Calculated properties

loss of one F atom from adsorbed AlHF to the surface, forming AlH* and F*, on Al-terminated Ni2Al3(10-11) was studied in optB88-vdW//rev-vdW-DF2 (remark: this method puts whole depositions too far uphill), where its ΔE_rxn (species adsorbed separately) equals -0.23 eV.

Within rev-vdW-DF2, the surface dissociation step Hf(NH3)Cl* + * → Hf(NH2)Cl* + H* on Hf/N-terminated HfN(100) (remark: this method puts whole depositions too far uphill) is found to have a ΔE_rxn (species adsorbed separately) of -1.83 eV.

the reaction AlI* → Al* + I* on Al/Cu-terminated η2-CuAl(001) (axes b < c < a) was studied in optB88-vdW//rev-vdW-DF2 (remark: this method puts whole depositions too far uphill), where its ΔE_rxn (species adsorbed separately) equals -0.18 eV.

Within r2SCAN+rVV10//rev-vdW-DF2, HCOOH* → HCO* + OH* on the Ir(211) surface with 1.6 (EtCp) nm⁻² preadsorbed (slab area 1.82 × 10⁻¹⁴ cm² per cell) (remark: not checked against measurements) is found to have a ΔE_rxn (species adsorbed separately) of -0.98 eV.

Within rev-vdW-DF2//r2SCAN+rVV10, the etch step (*Ge)GeH2Cl → *GeH + GeHCl(g) (GeHCl leaving) on Ge(111), with one H on each top Ge atom (1.25 nm² cell) (remark: r2SCAN+rVV10 missed its lab check on desorption) is found to have a ΔE_r (final state: separated products) of 1.58 eV.

Within RPBE//rev-vdW-DF2, the reaction SiN(CH3)2* → N(CH3)2* + Si* on Ni/Si-terminated NiSi(010) (axes b < a < c) (remark: not checked against measurements) is found to have a ΔE_rxn (species adsorbed separately) of 0.09 eV.

Within r2SCAN+rVV10//rev-vdW-DF2, the reaction AlHCl2* → AlCl2* + H* on Al-terminated D023-ZrAl3(110) (remark: this method puts whole depositions too far uphill) is found to have a ΔE_rxn (species adsorbed separately) of 0.20 eV.

Within RPBE//r2SCAN+rVV10, the etch step *RuO3 + *O → RuO4(g) (the Ru is an adatom, and takes O from the terrace) on Ru(10-10) with 1.1×10¹⁴ O/cm² on its terrace (periodic surface cell, 0.92 nm² in area) (remark: not checked against measurements; its electronic state is in doubt; r2SCAN+rVV10's magnetism here may be an artefact) is found to have a net reaction energy after product desorption of 5.29 eV, a ΔE_rxn before desorption of the products of 0.11 eV and a ΔE_des of the gaseous product of 5.18 eV.

the reaction N2H4* → 2 NH2* on Rh(111) precovered with 2.5 Me-amd per nm² (1.57 nm² cell, Me-amd: N,N'-dimethylacetamidinate) was studied in r2SCAN+rVV10//rev-vdW-DF2 (remark: not checked against measurements; the slab's lower magnetic state isn't used), where its ΔE_rxn (species adsorbed separately) equals -1.44 eV.

the surface dissociation step SiFI3* + * → SiFI2* + I* on Co/Si-terminated CoSi2(110) was studied in RPBE//rev-vdW-DF2 (remark: not checked against measurements), where its ΔE_rxn (species adsorbed separately) equals -1.30 eV.

Within optB88-vdW//rev-vdW-DF2, the reaction Pt(MeCp)* + O* → Pt* + cyclo[C(CH3)(O)CHCHCHCH]* on Pt(111) (remark: this method puts whole depositions too far uphill) is found to have a ΔE_rxn (species adsorbed separately) of 0.39 eV.

Within rev-vdW-DF2//r2SCAN+rVV10, the reaction O-AlMeCl* + OH → O-AlCl(OH)* + Me (ligand's substitution by a radical; following O-H* + AlMe2Cl → O-AlMeCl* + CH4; the grafted Al is bonded to one O and one OH of the surface) on α-cristobalite SiO2(101) with 4.9 single silanols per nm² (1.63 nm² cell) (remark: not checked against measurements) is found to have a reaction energy from separated reactants to separated products of -1.95 eV, a reaction energy from separated reactants to separated products, best site found of -2.13 eV, a ΔE_rxn from the separated reactants to the adsorbed products, prior to desorption of -2.07 eV and an energy of desorption of the gaseous product of 0.12 eV.